Computed values

Compound	Space group	Case	Functional	Electron affinity [eV]
monoclinic ordered PbSe0.5Te0.5	C2/m, monoclinic	(010)-oriented surface, 17.8 Å film	HISS	3.81
Y2CI2	-	nanosheet	vdW-DF2	4.77
orthorhombic Cu2TlCsCl4	I222, orthorhombic	(100)-oriented surface, 11.1 Å film	DFT (r2SCAN)	2.35
tetragonal MoSc2O6	P4_2/mnm, tetragonal	(001)-oriented surface, 4.6 Å film	hybrid DFT (HSE06)	1.96
orthorhombic ZnSr2PAs	Cmc2_1, orthorhombic	(110)-oriented surface, 4.1 Å film	optB88-vdW	2.46
tetragonal ZnAcPO	P4/nmm, tetragonal	(100)-oriented surface, 18.3 Å film	DFT-PBEsol	3.01
triclinic AuPb2I7	P-1, triclinic	(100)-oriented surface, 8.6 Å film	DFT (r2SCAN)	5.04
trigonal ordered Mg0.5Hg0.25Zn0.25Te	P3m1, trigonal	(11-20)-oriented surface, 4.5 Å film	AM05	2.84
triclinic YPSe4	P-1, triclinic	nanosheet, 2 layers	HLE17	5.71
GdVO4 (gadolinium vanadate)	-	thin film exposing the (100) face, about 7 Å thick, with Se for the outermost O	DFT (r2SCAN)	4.74
rhombohedral SnAs (tin arsenide)	R3m, rhombohedral	nanosheet, 1 layer	rVV10	4.42
perovskite calcium stannate	-	(100)-oriented surface, 5.7 Å film	HISS+SOC	2.90